First-principles data

With PBEsol, we obtain for copper dialuminide (P2/m) a total EPC strength λ of 0.373 and a mean free path l$_{e}$ of conduction electrons at 300 K of 13.82 nm.
Calculations on Al$_{3}$AuRu$_{2}$ (Cmmm) with r²SCAN yield a total EPC strength λ of 0.102 and a mean free path l$_{e}$ of conduction electrons at 300 K of 47.40 nm.
With r²SCAN, we obtain for AlMoB MAB phase (Cmcm) a total EPC strength λ of 0.220 and a mean free path l$_{e}$ of conduction electrons at 300 K of 12.34 nm.
Calculations on VTiSiGe3 (C2) with r²SCAN yield a total EPC strength λ of 0.243 and a mean free path l$_{e}$ of conduction electrons at 300 K of 11.35 nm.
With r²SCAN, we obtain for NbV$_{2}$CN$_{2}$ (Imm2) a total EPC strength λ of 0.311 and a mean free path l$_{e}$ of conduction electrons at 300 K of 7.355 nm.
Calculations on Zr2HfN3 (Immm) (on the lattice of Zr2NbN3) with r²SCAN yield a total EPC strength λ of 0.795 and a mean free path l$_{e}$ of conduction electrons at 300 K of 5.148 nm.
Calculations on WVZr (Imma) with PBEsol yield a total EPC strength λ of 0.432 and a mean free path l$_{e}$ of conduction electrons at 300 K of 3.930 nm.
With r²SCAN, we obtain for TaMo2 (Cmmm) a total EPC strength λ of 0.241 and a mean free path l$_{e}$ of conduction electrons at 300 K of 18.64 nm.